| Crystal | Space group | Method | Remark | Magnetization M [μB/atom] |
|---|---|---|---|---|
| Cu3AsSe4 | Pmn21 | DFT (r2SCAN) | - | 0.00 |
| α-germanium(II) selenide | Pnma | r²SCAN+rVV10 | - | 0.00 |
| Ta44MnB90 | C2/m | DFT (r2SCAN) | the magnetic order is undecided | 0.03 |
| Sn4As3 | R-3m | r²SCAN+rVV10 | - | 0.00 |
| NaSr7Rh8Te8O48 | C2 | DFT (r2SCAN) | the magnetic order is undecided | 0.12 |
| orthorhombic perovskite CaCrO3 | - | hybrid DFT (HSE06) | - | 0.00 |
| ordered Ta0.125Nb0.875 | I4/mmm | DFT (r2SCAN) | - | 0.00 |
| La3BiO6 | P21/m | hybrid DFT (HSE06) | - | 0.00 |
| Y15TiSe16S16 | C2 | DFT (r2SCAN) | - | 0.00 |
| BeCdGe2As4 | I-4 | DFT (r2SCAN) | - | 0.00 |
| Mg3Rh3Bi | R-3m | DFT (r2SCAN) | - | 0.00 |
| Fe11Ir5 | P4/mmm | DFT (r2SCAN) | - | 2.35 |